Computed values

At the HSE06 level, a (10-10)-oriented Mg3Pd2RuSn3 surface [P-62m] (6.6 Å film) shows a calculated band gap of 0.00 eV.
According to PBEsol, a substitutional P impurity at the C site (site 3 of 3) in C3Hf3N2Zr2 [Cm] (1 in 9) has a density of states within about 0.4 eV of the Fermi level of 0.239 states/eV per atom.
At the HSE06 level, a (110)-oriented Al5Ir4Ta surface [P4/mmm] (8.3 Å film) shows a calculated band gap of 0.00 eV.
According to LDA, a (100)-oriented ordered Ta0.5Nb1.5C surface [Pmn21] (9.2 Å film) has a work function of 3.36 eV.
According to HSEsol, the (010) surface of Cd2HgZn2S5 [Cm] (4.0 Å film) has an ionization potential of 6.55 eV.
According to mBEEF, the (110) face of tetrataenite (FeNi) (3.5 Å film) has a net magnetic moment of 1.88 μB per atom.
At the HSE06 level, MgCd2S2Te [P3m1] shows a calculated widest gap near the Fermi level of 1.000 eV and a calculated gap between filled and empty levels of 1.000 eV.
At the r2SCAN level, a substitutional Ge impurity at the Sn site in Hf2Sn [I4/mcm] (1 in 8) shows a lattice constant a of 6.839 Å, a lattice constant c of 5.554 Å, a mean distance from the doped site to its 10 nearest neighbours of 2.845 Å and a change in volume per atom of -1.502 %.
According to LDA, a (100)-oriented Fe2NiPd surface [I4/mmm] (9.0 Å film) has a net magnetic moment of 1.64 μB per atom.
According to HSE06, the (110) surface of Zn2OS [I-42d] (5.2 Å film) has an ionization potential of 6.72 eV.
At the r2SCAN+SOC level, a substitutional Ag impurity at the Pd site (site 1 of 5) in CuIn3Pd12 [P4/mmm] (1 in 24) shows a density of states within about 0.4 eV of the Fermi level of 0.693 states/eV per atom.
At the PBEsol level, neutral Mg on the Zn site (site 2 of 7) in MgS7TeZn7 [P1] (32-atom cell, from the pure elements) shows a formation energy of -1.03 eV.
According to r2SCAN, the (11-20) surface of KBiSeTe [R3m] (8.7 Å film) has an ionization potential of 4.66 eV.
At the HSE06 level, a (101)-oriented Nb4Si3W surface [I4/mcm] (9.0 Å film) shows a work function of 4.08 eV.
According to HSE06, Hg7S2Se2Te4Zn [P1] has a calculated band gap of 0.56 eV.
According to PET-OMAD-S (machine-learned potential), neutral interstitial B in GaLa2Sb4 [P-4m2] (28-atom cell, from the pure elements) (remark: doubtful: it relaxed to a cell whose proportions differ from the given one's by over 8%) has a formation energy of 2.09 eV.
According to r2SCAN, a neutral O vacancy (site 2 of 4) in B2Ba2ClO6Y [P21/m] (48-atom cell) has a mean outward shift of the defect site's first shell of neighbours of -0.135 Å and a largest shift of a host atom of 0.139 Å.
According to optB86b-vdW, a neutral Cd-on-Te antisite (next to 6 Pb) in Pb5CdSe3Te3 [P1] (24-atom cell) has a calculated widest gap near the Fermi level of 0.442 eV and a calculated gap between filled and empty levels of 0.000 eV.
At the r2SCAN level, a substitutional Cr impurity at the Mn site in Ge2MnVZr2 [P-4m2] (1 in 4) (remark: doubtful) shows a substitution energy of 0.26 eV.
At the PBEsol level, a neutral Ce-on-Al antisite (4-fold site) in CePtAl4Ge2 [R-3m] (32-atom cell) shows a net spin moment of the cell of 2.89 μB and a largest spin moment on one atom of 0.549 μB.
At the r2SCAN+SOC level, a substitutional Ge impurity at the As site in Ag3AsSe4 [P-43m] (1 in 4) shows a density of states within about 0.4 eV of the Fermi level of 0.426 states/eV per atom.
At the r2SCAN level, a (100)-oriented Ca2MgPd2 surface [Immm] (6.5 Å film) shows a density of states within about 0.2 eV of the Fermi level of 0.447 states/eV per atom.
At the BEEF-vdW level, neutral Al on the Cu site in Al8Cu3Ru [Pm-3m] (24-atom cell, from the pure elements) (remark: doubtful: it includes the strain energy of another functional's geometry) shows a formation energy of 0.96 eV.
According to r2SCAN, a (10-10)-oriented AlCaGa2Pd4 surface [R-3m] (6.2 Å film) has a surface energy of 1.30 J/m².